Computed values

Pb2Y in I41/amd, no. 141
functional: LDA
calculated band-gap energy: 0.00 eV